Relaxed structures from a DFT study of Mn substituting for Ni at the coincidence interface of NiAl(110) with N-terminated wurtzite AlN(000-1)

They can include metastable forms and reference structures, such as a clean host or a free molecule. Learned potentials proposed many of the starting structures, and made any amorphous part.

A slab (Al98MnN44Ni53, net moment 10.8 μB), relaxed in r2SCAN with the first 38 atoms held:
196
Lattice="0 8.0993 0 -11.4542 0 0 0 0 35.66" pbc="T T F"
N -9.78 0.406 13.835
N -4.585 1.871 13.835
N -7.696 2.583 13.781
N -10.831 3.317 13.76
N -2.509 4.079 13.802
N -5.62 4.825 13.829
N -8.712 5.543 13.826
N -0.382 6.274 13.809
N -3.549 7.023 13.772
N -6.683 7.758 13.758
N -1.451 1.138 13.863
Al -2.155 5.847 14.304
Al -3.206 0.655 14.429
Al -6.334 1.389 14.372
Al -9.443 2.183 14.405
Al -10.458 5.036 14.375
Al -5.301 6.611 14.374
Al -1.115 2.923 14.454
Al -4.247 3.633 14.496
Al -7.349 4.309 14.469
Al -8.4 7.311 14.474
Al -0.059 8.02 14.504
Ni -9.267 3.592 16.743
Ni -6.362 7.704 16.664
Ni -3.523 7.71 16.779
Al -7.821 1.606 16.923
Al -4.938 1.633 16.898
Al -2.098 1.623 16.938
Ni -6.432 3.643 16.889
Ni -0.684 3.629 16.87
Ni -3.584 3.658 16.941
Ni -9.199 7.661 16.92
Al -10.706 1.596 16.952
Al -10.674 5.668 17.004
Al -7.819 5.661 16.959
Al -4.978 5.652 16.973
Al -2.094 5.662 17.019
Ni -0.631 7.693 16.954
N -6.326 1.444 6.545
N -4.242 3.665 6.541
N -10.492 5.133 6.516
N -0.079 8.073 6.5
N -3.203 0.723 6.625
N -9.449 2.194 6.63
N -1.124 2.918 6.631
N -7.366 4.394 6.618
N -2.156 5.873 6.64
N -5.283 6.606 6.554
N -8.406 7.347 6.626
Al -9.85 0.406 6.948
Al -1.403 1.105 6.948
Al -4.622 1.936 6.921
Al -5.57 4.859 6.92
Al -0.35 6.331 6.904
Al -6.606 7.797 6.929
Al -7.655 2.588 6.962
Al -10.819 3.434 6.965
Al -2.547 4.087 6.975
Al -8.801 5.559 6.952
Al -3.588 7.039 6.978
N -9.772 0.4 8.892
N -1.465 1.147 8.892
N -4.56 1.859 8.895
N -7.713 2.622 8.902
N -10.828 3.327 8.91
N -2.481 4.088 8.912
N -5.63 4.804 8.892
N -8.729 5.556 8.896
N -0.419 6.29 8.902
N -3.517 7.028 8.921
N -6.676 7.759 8.904
Al -3.197 0.696 9.441
Al -6.317 1.422 9.381
Al -9.447 2.152 9.433
Al -1.121 2.893 9.439
Al -4.247 3.627 9.395
Al -7.361 4.376 9.435
Al -10.489 5.109 9.389
Al -2.142 5.844 9.443
Al -5.292 6.57 9.38
Al -8.406 7.314 9.431
Al -0.08 8.052 9.393
N -6.322 1.446 11.326
N -9.449 2.172 11.346
N -4.25 3.654 11.337
N -10.48 5.123 11.338
N -5.29 6.594 11.326
N -8.425 7.333 11.349
N -0.082 8.081 11.344
N -3.198 0.718 11.366
N -1.13 2.912 11.353
N -7.366 4.388 11.355
N -2.156 5.861 11.371
Al -6.671 7.782 11.837
Al -9.792 0.419 11.903
Al -1.452 1.159 11.92
Al -4.584 1.901 11.886
Al -7.701 2.623 11.862
Al -10.831 3.36 11.855
Al -2.51 4.093 11.883
Al -5.62 4.839 11.889
Al -8.735 5.574 11.894
Al -0.396 6.316 11.871
Al -3.549 7.052 11.851
Ni -9.242 1.586 18.947
Ni -6.388 1.629 18.95
Al -10.671 3.628 18.893
Al -7.842 3.628 18.889
Al -4.98 3.64 18.931
Al -2.096 3.641 18.926
Al -10.67 7.685 18.942
Al -7.791 7.687 18.892
Al -4.975 7.699 18.853
Al -2.12 7.695 18.912
Ni -3.546 1.632 18.979
Ni -0.672 1.608 18.976
Ni -6.403 5.649 19.001
Ni -9.224 5.662 18.993
Ni -3.559 5.671 18.975
Ni -0.651 5.666 18.975
Ni -9.25 3.635 20.927
Ni -0.657 3.639 20.936
Ni -6.389 7.691 20.923
Ni -3.544 7.69 20.932
Al -10.682 1.613 20.966
Al -7.825 1.61 20.961
Al -4.968 1.613 20.965
Al -2.098 1.614 20.977
Ni -6.406 3.635 20.967
Ni -3.534 3.642 20.969
Al -10.681 5.66 20.984
Al -7.823 5.663 20.994
Al -4.968 5.666 20.984
Al -2.097 5.666 20.979
Ni -9.241 7.688 20.976
Ni -0.668 7.689 20.967
Ni -9.254 1.595 22.983
Ni -6.395 1.618 22.965
Ni -3.542 1.617 22.976
Ni -0.652 1.604 22.997
Al -10.678 3.635 22.982
Al -7.84 3.632 22.987
Al -4.977 3.636 22.99
Al -2.078 3.638 22.986
Ni -6.396 5.645 23.004
Ni -9.25 5.67 23.014
Ni -3.542 5.655 22.99
Ni -0.653 5.67 23.005
Al -10.682 7.685 22.998
Al -7.808 7.686 22.998
Al -4.976 7.686 22.983
Al -2.105 7.685 22.993
Al -10.671 1.645 25.021
Al -7.809 1.607 24.989
Al -4.994 1.619 25.006
Al -2.114 1.604 24.957
Ni -9.228 3.627 25.024
Ni -3.547 3.639 24.98
Ni -6.438 3.65 25.04
Ni -0.643 3.651 25.042
Al -10.646 5.628 25.027
Al -7.819 5.671 25.022
Al -4.979 5.669 25.027
Al -2.114 5.671 24.983
Ni -9.251 7.688 25.036
Ni -3.582 7.69 25.018
Ni -6.397 7.689 25.062
Ni -0.616 7.665 25.054
Ni -9.233 1.589 26.942
Ni -0.69 1.619 26.918
Ni -3.56 1.602 26.974
Ni -6.426 1.668 27.033
Al -2.143 3.579 26.968
Al -4.945 3.664 26.979
Ni -9.206 5.728 27.021
Ni -3.507 5.696 27.018
Al -2.134 7.751 26.973
Ni -10.607 3.666 27.108
Ni -6.448 5.665 27.058
Al -7.814 7.737 27.122
Al -5.037 7.701 27.132
Al -7.942 3.583 27.161
Mn -0.633 5.647 27.17
Al -10.575 7.745 27.163
Al -10.772 1.886 28.827
Ni -6.192 3.715 28.897
Ni -3.498 3.675 28.93
Ni -0.858 3.739 28.915
Ni -3.469 7.727 28.924
Ni -0.763 7.684 28.881
Al -4.915 1.647 29.039
Al -2.11 1.64 29.144
Al -10.516 5.44 29.123
Al -7.865 5.433 29.096
Al -4.921 5.715 29.107
Al -2.179 5.721 29.339

A slab (Al98MnN44Ni53, net moment 10.7 μB), relaxed in r2SCAN with the first 38 atoms held:
196
Lattice="0 8.0993 0 -11.4542 0 0 0 0 35.66" pbc="T T F"
N -9.78 0.406 13.835
N -4.585 1.871 13.835
N -7.696 2.583 13.781
N -10.831 3.317 13.76
N -2.509 4.079 13.802
N -5.62 4.825 13.829
N -8.712 5.543 13.826
N -0.382 6.274 13.809
N -3.549 7.023 13.772
N -6.683 7.758 13.758
N -1.451 1.138 13.863
Al -2.155 5.847 14.304
Al -3.206 0.655 14.429
Al -6.334 1.389 14.372
Al -9.443 2.183 14.405
Al -10.458 5.036 14.375
Al -5.301 6.611 14.374
Al -1.115 2.923 14.454
Al -4.247 3.633 14.496
Al -7.349 4.309 14.469
Al -8.4 7.311 14.474
Al -0.059 8.02 14.504
Ni -9.267 3.592 16.743
Ni -6.362 7.704 16.664
Ni -3.523 7.71 16.779
Al -7.821 1.606 16.923
Al -4.938 1.633 16.898
Al -2.098 1.623 16.938
Ni -6.432 3.643 16.889
Ni -0.684 3.629 16.87
Ni -3.584 3.658 16.941
Ni -9.199 7.661 16.92
Al -10.706 1.596 16.952
Al -10.674 5.668 17.004
Al -7.819 5.661 16.959
Al -4.978 5.652 16.973
Al -2.094 5.662 17.019
Ni -0.631 7.693 16.954
N -6.326 1.444 6.546
N -4.243 3.665 6.542
N -10.492 5.133 6.515
N -0.078 8.073 6.5
N -3.202 0.723 6.624
N -9.449 2.194 6.629
N -1.124 2.918 6.631
N -7.367 4.394 6.619
N -2.156 5.873 6.64
N -5.283 6.605 6.553
N -8.406 7.347 6.626
Al -9.85 0.407 6.948
Al -1.402 1.105 6.947
Al -4.622 1.936 6.921
Al -5.57 4.859 6.92
Al -0.35 6.331 6.904
Al -6.606 7.797 6.928
Al -7.655 2.587 6.961
Al -10.818 3.434 6.965
Al -2.547 4.087 6.974
Al -8.801 5.559 6.952
Al -3.589 7.039 6.977
N -9.772 0.4 8.892
N -1.465 1.147 8.892
N -4.56 1.859 8.895
N -7.714 2.622 8.901
N -10.828 3.327 8.91
N -2.481 4.087 8.912
N -5.63 4.804 8.892
N -8.729 5.556 8.896
N -0.418 6.29 8.902
N -3.518 7.028 8.921
N -6.675 7.758 8.903
Al -3.197 0.696 9.441
Al -6.317 1.422 9.38
Al -9.447 2.153 9.433
Al -1.121 2.892 9.439
Al -4.247 3.627 9.395
Al -7.362 4.376 9.434
Al -10.489 5.109 9.389
Al -2.142 5.844 9.442
Al -5.292 6.57 9.381
Al -8.406 7.314 9.431
Al -0.08 8.052 9.394
N -6.322 1.446 11.326
N -9.449 2.172 11.346
N -4.25 3.654 11.337
N -10.48 5.123 11.338
N -5.29 6.594 11.326
N -8.425 7.333 11.349
N -0.082 8.081 11.344
N -3.198 0.718 11.366
N -1.13 2.911 11.353
N -7.366 4.388 11.355
N -2.156 5.861 11.37
Al -6.671 7.783 11.837
Al -9.792 0.419 11.903
Al -1.453 1.159 11.92
Al -4.584 1.901 11.886
Al -7.701 2.623 11.862
Al -10.831 3.359 11.855
Al -2.51 4.093 11.883
Al -5.62 4.838 11.889
Al -8.735 5.573 11.894
Al -0.396 6.315 11.871
Al -3.549 7.052 11.851
Al -10.669 3.627 18.894
Al -7.84 3.627 18.892
Al -4.981 3.64 18.932
Al -2.098 3.64 18.926
Al -10.667 7.685 18.941
Al -7.79 7.688 18.893
Al -4.977 7.699 18.852
Al -2.121 7.696 18.91
Ni -9.239 1.586 18.953
Ni -6.39 1.629 18.953
Ni -3.549 1.633 18.979
Ni -0.67 1.609 18.978
Ni -6.403 5.649 18.999
Ni -9.222 5.66 18.99
Ni -3.562 5.671 18.972
Ni -0.651 5.665 18.973
Ni -9.246 3.635 20.933
Ni -0.658 3.637 20.937
Ni -6.388 7.69 20.927
Ni -3.549 7.695 20.927
Al -10.678 1.613 20.969
Al -7.824 1.611 20.971
Al -4.972 1.614 20.969
Al -2.099 1.614 20.974
Ni -6.404 3.638 20.974
Ni -3.537 3.639 20.97
Al -10.68 5.661 20.977
Al -7.822 5.664 20.992
Al -4.963 5.666 20.982
Al -2.104 5.666 20.971
Ni -9.238 7.689 20.978
Ni -0.667 7.689 20.958
Ni -9.254 1.601 23.004
Ni -6.395 1.618 22.98
Ni -3.542 1.619 22.976
Ni -0.653 1.604 22.986
Al -10.676 3.636 22.985
Al -7.84 3.632 22.996
Al -4.972 3.635 22.999
Al -2.076 3.638 22.988
Ni -6.382 5.647 22.991
Ni -9.259 5.674 23
Ni -3.533 5.651 22.996
Ni -0.669 5.671 22.981
Al -10.681 7.688 22.993
Al -7.809 7.688 23.004
Al -4.971 7.685 22.99
Al -2.114 7.686 22.98
Al -10.684 1.642 25.029
Al -7.813 1.597 25.012
Al -4.974 1.612 25.01
Al -2.114 1.608 24.956
Ni -6.435 3.631 25.048
Ni -3.53 3.645 24.995
Ni -0.627 3.628 25.038
Al -10.713 5.636 24.99
Al -7.8 5.667 24.971
Al -4.977 5.66 25.028
Al -2.091 5.666 25
Ni -3.563 7.677 25.031
Ni -0.649 7.693 25.005
Ni -9.227 3.644 25.053
Ni -9.259 7.667 25.066
Ni -6.392 7.688 25.069
Ni -0.749 1.606 26.942
Ni -9.281 1.552 26.954
Ni -6.37 1.626 27.032
Ni -3.508 1.588 26.979
Al -4.933 3.646 26.982
Al -2.086 3.655 26.969
Ni -6.491 5.639 27.046
Ni -3.527 5.683 27.024
Ni -0.621 5.673 27.027
Al -2.089 7.67 26.985
Mn -9.25 5.607 27.081
Al -10.695 7.726 27.102
Al -5.02 7.673 27.129
Al -7.885 3.461 27.212
Ni -10.603 3.623 27.152
Al -7.801 7.752 27.16
Al -10.793 1.783 28.858
Ni -3.482 3.649 28.918
Ni -0.842 3.649 28.904
Ni -6.151 3.684 28.93
Ni -3.458 7.692 28.919
Ni -0.749 7.707 28.923
Al -4.9 1.61 29.04
Al -10.759 5.519 29.12
Al -4.908 5.692 29.119
Al -2.118 1.614 29.168
Al -7.824 5.388 29.158
Al -2.102 5.684 29.189
